At the r²SCAN level, polar orthorhombic (Pca21) ZrO2 with Sr on 6.25% of the cation sites and compensating vacancies on 3.12% of the O sites ((111) film at -2% biaxial strain, one quasi-random Zr30Sr2O62 cell) (remark: not checked against measurements) shows a mean static permittivity (at fixed strain) of 27.2, a static permittivity normal to the film (at fixed strain) of 30.4, a mean optical permittivity of 4.89, a static permittivity along the long axis a (at fixed strain) of 22.2, a static permittivity along b (at fixed strain) of 25.7 and a static permittivity along the polar axis c (at fixed strain) of 33.9.
According to r2SCAN+rVV10 with PBEsol's Born charges and ε∞, perovskite SrTiO₃:Y,Al (4 Y_Sr + 4 Al_Ti per 8 f.u.) (one quasi-random cell, stress-free, space group P1, pseudocubic axes a ≤ b ≤ c, single domain at 0 K and fixed strain) (remark: this method missed its lab check; the cell is polar, so this may be a frozen ferroelectric's response; omits the quantum motion that keeps real SrTiO3 non-polar) has a mean static permittivity of 45.7, a static permittivity along a of 51.0, a static permittivity along b of 41.7 and a static permittivity along c of 44.5.
According to GGA-PBEsol, Si-doped t-HfO₂ (P42/nmc) at 6.25% of cation sites, with dopants filling successive neighbouring cation planes perpendicular to the polar-phase b axis (stress-free, Hf30Si2O64 cell) (remark: the same calculation in r2SCAN+rVV10 missed its lab check; functionals disagree widely) has a mean static permittivity (at fixed strain) of 50.9, a lowest principal static permittivity (at fixed strain) of 22.4, a middle principal static permittivity (at fixed strain) of 52.3 and a highest principal static permittivity (at fixed strain) of 78.1.
At the GGA-PBEsol level, the rutile polymorph of TiO₂ ((001) film clamped to the lattice of RuO2, space group P42/mnm, the ideal rutile cell's axes a ≤ b, single domain at 0 K and fixed strain) (remark: the same calculation in r2SCAN+rVV10 missed its lab check; undoped rutile TiO2 comes out much too soft) shows a mean static permittivity of 265, a static permittivity normal to the film of 388, a static permittivity along a of 203, a static permittivity along b of 203 and a static permittivity along c of 388.